First-principles data

crystal  symmetry  case  theory  substitution energy [eV]
Au2GaMn  Fm-3m, cubic  point defect Cd_Ga, 1 in 8  BEEF-vdW  -0.01